Calculated properties

Ni3Ge(110) (Pm-3m)/CaAg(111) (Cmcm) interface by r²SCAN+rVV10 -> ideal work of separation 2.73 J m-2, shortest interfacial contact distance 2.54 Å, CPD 1.13 eV
CuAlTe2(001) (I-42d) deposited on MgGeAs2(001) (I-42d), lattice match 2 by r²SCAN+rVV10 (remark: not checked against measurements) -> valence band lineup (CuAlTe2 measured from MgGeAs2) 0.70 eV, conduction band lineup (CuAlTe2 measured from MgGeAs2) 1.05 eV
a-P0.6Zr0.4O2.3 gate dielectric on 4H-SiC by r²SCAN with hybrid band edges (remark: a learned potential made the glass) -> valence band lineup (4H-SiC measured from P0.6Zr0.4O2.3) 2.39 eV
junction between AlAs and AlxGa1−xAs (x = 0.6875) (substrate: Al0.6875Ga0.3125As(001)) by HSE06 + SOC -> conduction band lineup (Al0.6875Ga0.3125As measured from AlAs) 0.170 eV, valence band lineup (AlAs measured from Al0.6875Ga0.3125As) -0.188 eV, calculated Eg(AlAs) 1.986 eV, calculated Eg(Al0.6875Ga0.3125As) 1.968 eV